DFT results

Calculations on MoO(OH)Cl2* decomposition to MoO(OH)Cl* + Cl* over Mo/N-terminated β-Mo2N(001) with r2SCAN+rVV10//rev-vdW-DF2 (remark: this method puts whole depositions too far uphill) yield a reaction energy with each species adsorbed separately of 0.13 eV. Calculations on Mo(C6H6)2* → Mo(C6H6)* + C6H6* on Mo(321) with RPBE//rev-vdW-DF2 (remark: this method puts whole depositions too far uphill) yield a reaction energy with each species adsorbed separately of -1.19 eV. Calculations on the reaction O-H* + Hf(MeCp)2Me(OMe) → O-Hf(MeCp)2(OMe)* + CH4 (Hf(MeCp)2Me(OMe) = methoxo(methyl)bis(methylcyclopentadienyl)hafnium) on OH-terminated amorphous Ta2O5 (4.7 OH nm⁻²) (slab cell with a surface area of 1.27 nm²) with r2SCAN+rVV10 (remark: not checked against measurements; one patch of a glass that a learned potential made; the slab has a lower form) yield a ΔE_r for forming the adsorbed products from the non-interacting reactants of -3.29 eV, an overall reaction energy, separated reactants to separated products of -3.06 eV and a desorption energy E_des of the gas-phase product of 0.22 eV. With optB88-vdW//rev-vdW-DF2, we obtain for the reaction CH3CO* → CH3* + CO* on Ni-terminated δ-Ni2Si(100) (axes b < a < c) (remark: not checked against measurements) a reaction energy with each species adsorbed separately of -0.43 eV. Calculations on the etch step H(g) → H (on its neighbour Si), with none of the surface's bonds parted (the first reaction of H• near the Si-Si back bond of (*Si)2SiH2; once the site has reacted with 1 H2) on Si(100)-(2×1), with one H on each dimer atom (1.18 nm² cell) with rev-vdW-DF2//r2SCAN+rVV10 (remark: not checked against measurements) yield an energy of reaction, separated reactants to product of -0.94 eV. With RPBE//rev-vdW-DF2, we obtain for the RuO(OH)* → RuO2* + H* step on ruthenium/silicon-terminated CsCl-type RuSi(110) (remark: this method puts whole depositions too far uphill; the surface itself rearranges) a reaction energy with each species adsorbed separately of -0.13 eV. Calculations on the surface reaction CH2CCHCH_ads → CH2CCHC_ads + H_ads on single-crystal Ir(111) with RPBE//rev-vdW-DF2 (remark: not checked against measurements) yield a reaction energy with each species adsorbed separately of 0.04 eV. Calculations on Al(CH3)Cl2* → AlCl2* + CH3* on Al/Co-terminated CoAl(110) with optB88-vdW//rev-vdW-DF2 (remark: this method puts whole depositions too far uphill) yield a reaction energy with each species adsorbed separately of -0.21 eV. With RPBE//r2SCAN+rVV10, we obtain for the reaction triazole → C2H3N3* (with its ring open; triazole = 1,2,4-triazole) on clean (0001) facet of Ru (slab cell with a surface area of 1.01 nm²) (remark: not checked against measurements) an energy of the adsorbed products relative to the separated reactants, with surface annealing of -1.58 eV. With rev-vdW-DF2, we obtain for CHCHC* → CHC* + CH* on Ni(111) (remark: not checked against measurements) a reaction energy with each species adsorbed separately of -0.06 eV. Calculations on the reaction AlI* + H* → Al* + HI* on Al-terminated θ-CuAl2(001) with rev-vdW-DF2 (remark: this method puts whole depositions too far uphill) yield a reaction energy with each species adsorbed separately of 1.25 eV. Calculations on the etch step (*N)2(*NH)Si(NH2) + HBr(g) → (*N)2(*NH)SiBr + NH3(g) (HBr replacing NH2) on NH2/NH-terminated β-Si3N4(0001) (6.0 and 6.0 nm⁻², respectively) (A = 1.50 nm² per surface cell) with RPBE//r2SCAN+rVV10 (remark: not checked against measurements) yield an overall reaction energy, separated reactants to separated products of -0.41 eV, a reaction energy before product desorption, relative to the separated reactants of -0.44 eV and a desorption energy of the product molecule of 0.02 eV. Calculations on the reaction Hf(NEtMe)4 → Hf(NEtMe)3* + NEtMe* (Hf(NEtMe)4 = tetrakis(ethylmethylamido)hafnium) on adsorbate-free amorphous HfO2 (slab cell with a surface area of 1.19 nm²) with optB88-vdW//r2SCAN+rVV10 (remark: not checked against measurements; one patch of a glass that a learned potential made) yield an energy of the adsorbed products relative to the separated reactants, with surface annealing of -4.36 eV. With optB88-vdW//rev-vdW-DF2, we obtain for Ti(NH2)Cl4* → TiCl4* + NH2* on N/Ti-terminated TiN(100) (remark: this method puts whole depositions too far uphill) a reaction energy with each species adsorbed separately of -0.03 eV. Calculations on the reaction AlCl2* → AlCl* + Cl* on Al-terminated Al3Ta(110) with rev-vdW-DF2 (remark: this method puts whole depositions too far uphill) yield a reaction energy with each species adsorbed separately of 0.51 eV. Calculations on HCl* → Cl* + H* on N-precovered Rh(111) (6.0 N/nm²) (lateral cell area: 1.01 nm²) with optB88-vdW//rev-vdW-DF2 (remark: not checked against measurements; the layer rearranges into a lower form than its reference; the layer has a lower arrangement that the search missed) yield a reaction energy with each species adsorbed separately of -0.55 eV. Calculations on the reaction HfCl4* → HfCl3* + Cl* on Hf/N-terminated HfN(100) with optB88-vdW//rev-vdW-DF2 (remark: this method puts whole depositions too far uphill; the program warned about an electronic state) yield a reaction energy with each species adsorbed separately of 0.76 eV. Calculations on the reaction CH2NH2(a) → CHNH2(a) + H(a) on PtSi(011), Si termination, b < a < c axis convention with r2SCAN+rVV10//rev-vdW-DF2 (remark: not checked against measurements) yield a reaction energy with each species adsorbed separately of 0.10 eV. With RPBE//rev-vdW-DF2, we obtain for cleavage of iodine from surface-bound SiCl3I, with SiCl3 and I both staying adsorbed, on NbSi2(10-12) terminated by silicon (remark: not checked against measurements) a reaction energy with each species adsorbed separately of -0.96 eV. Calculations on CCN* → CN* + C* on Ni/Si-terminated NiSi(111) with optB88-vdW//rev-vdW-DF2 (remark: not checked against measurements; the surface itself rearranges) yield a reaction energy with each species adsorbed separately of 0.68 eV. With r2SCAN on r2SCAN+rVV10 geometries, we obtain for the reaction Si-H + CH3OH → Si-OCH3 + H2 of one molecule with one Si-H bond in non-crystalline SiCN hydrogenated to 39 at.% H (cell formula Si36N22C28H54) (typical-bond average, N = 3) (remark: the same calculation in r2SCAN+rVV10 missed its lab check on reaction energies; the glass is a bond-switching model) a reaction energy (relative to the gas-phase molecule and pristine glass, by-product in the gas phase, negative if exothermic) of -0.78 eV. Calculations on the reaction Ru(tmm)(CO)3 → Ru(tmm)(CO)2* + CO (Ru(tmm)(CO)3 = tricarbonyl(trimethylenemethane)ruthenium) at a full inhibitor layer of (tert-butyl)(dimethylamino)dimethylsilane (bound by SiMe2(tBu)(NMe2) + H* → SiC6H15* + C2H7N; 2.1 per nm²) on amorphous SiO2 with 4.1 OH per nm² (1.45 nm² cell) with optB88-vdW//r2SCAN+rVV10 (remark: not checked against measurements; one patch of a glass that a learned potential made; the slab has a lower form) yield a ΔE_r for forming the adsorbed products from the non-interacting reactants of 1.32 eV and an overall reaction energy, separated reactants to separated products of 1.17 eV. Calculations on the etch step (*Si)SiCl3 → *SiCl + SiCl2(g) (SiCl2 leaving; once the site has reacted with 2 HCl) on Si0.5Ge0.5(100) 2×1 with a single Cl bonded to each dimer atom (A = 1.22 nm² per surface cell) with rev-vdW-DF2//r2SCAN+rVV10 (remark: r2SCAN+rVV10 missed its lab check on desorption; includes the strain of a crowded layer; one random arrangement of the alloy) yield a ΔE_r for forming the separated products of 1.12 eV and a desorption energy of the product molecule of 0.31 eV. With r2SCAN on r2SCAN+rVV10 geometries, we obtain for the reaction Si-H + HF → Si-F + H2 of one molecule with one Si-H bond in amorphous silicon nitride with excess silicon and 13 at.% incorporated H (SiN:H, simulated as Si52N56H16) (at one 1.48 Å bond picked as typical, with the attacked Si bonded to 1 H, 2 N and 1 Si, and the leaving H to 1 Si) (remark: the same calculation in r2SCAN+rVV10 missed its lab check on reaction energies; the glass is a bond-switching model) a reaction energy (relative to the gas-phase molecule and pristine glass, by-product in the gas phase, negative if exothermic) of -1.30 eV. With r2SCAN+rVV10//rev-vdW-DF2, we obtain for the decomposition of adsorbed Si2H6 to adsorbed SiH3SiH2 and adsorbed H on silicon-terminated HfSi(210) (indexed with b < c < a) (remark: not checked against measurements) a reaction energy with each species adsorbed separately of -0.59 eV. With optB88-vdW//rev-vdW-DF2, we obtain for the reaction ScCp2* + AlH(CH3)2Cl* → Sc(CH3)Cp2* + AlH(CH3)Cl* on Al/Sc-terminated Al3Sc(111) (remark: this method puts whole depositions too far uphill) a reaction energy with each species adsorbed separately of 0.28 eV. With r2SCAN+rVV10//rev-vdW-DF2, we obtain for Zn(C2H5)2F* → Zn(C2H5)F* + C2H5* on W(110) (remark: this method puts whole depositions too far uphill; an adsorbate has partly split) a reaction energy with each species adsorbed separately of -0.91 eV. Calculations on the reaction SiO* → O* + Si* on Si-terminated MnP-type RhSi(011) (axes b < a < c) with optB88-vdW//rev-vdW-DF2 (remark: not checked against measurements) yield a reaction energy with each species adsorbed separately of 1.24 eV. With rev-vdW-DF2//r2SCAN+rVV10, we obtain for the reaction Si2H6(g) → SiH3* + SiH3* (dissociative adsorption; SiH3 goes to the C atom and SiH3 to the Si atom) at an atom of a step's edge and a top atom bonded to it (bare Si and bare C) on otherwise H-passivated 4H-SiC(000-1) surface with bilayer-high steps (lateral cell area of 2.62 nm²) (remark: not checked against measurements; other bonds change too; the product isn't quite the equation's) a product energy referenced to the separated reactants of -1.47 eV. With HSE06-D3(BJ)//r2SCAN+rVV10, we obtain for the reaction [C6H6N]* + Ru(tmm)(CO)3 → [C6H6N]Ru(tmm)(CO)2* + CO (Ru(tmm)(CO)3 = tricarbonyl(trimethylenemethane)ruthenium) at a full inhibitor layer of aniline (bound by aniline + OH* → C6H6N* + H2O; 2.3 per nm²), less one molecule per cell, on hydroxylated m-ZrO2(-111) with 4.5 bridging OH/nm² (slab cell with a surface area of 1.33 nm²) (remark: not checked against measurements) a ΔE_r for forming the adsorbed products from the non-interacting reactants of 0.46 eV. Calculations on the etch step HBr(g) → Br (on 3 In) + H (on 1 O) (HBr splitting its H-Br bond, starting over In and O) on bare bixbyite In2O3(111) surface (A = 1.78 nm² per surface cell) with r2SCAN+rVV10 (remark: not checked against measurements) yield an energy of reaction, separated reactants to product of -3.06 eV. With optB88-vdW//r2SCAN+rVV10, we obtain for the reaction [C6H5S]* + Ru(EtCp)2 → EtCp* + [C6H5S]Ru(EtCp) (Ru(EtCp)2 = bis(ethylcyclopentadienyl)ruthenium) at a full inhibitor layer of benzenethiol (bound by PhSH → C6H5S* + ½ H2; 5.4 per nm²), less one molecule per cell, on clean (111) facet of Cu (slab cell with a surface area of 1.48 nm²) (remark: not checked against measurements; the separated products may be too high) an overall reaction energy, separated reactants to separated products of 2.36 eV.